Calculated properties

- Hg3Cd2Se5 in R3m: Stillinger-Weber (force field) lowest optical phonon at the zone centre (negative if imaginary) 29.51 cm⁻¹